DFT results

surface-bound atomic nitrogen on tungsten (110), most favorable site of the most weakly adsorbed atom at a surface coverage of 10.5 N atoms per nm² (6 per supercell), the rest left on the surface / rev-vdW-DF2 / h_N above the clean-surface top atomic plane: 1.26 Å / shortest N–W distance: 1.93 Å / distance from N to its nearest N neighbor in the adlayer: 2.76 Å / Bader effective charge of N: -1.14 e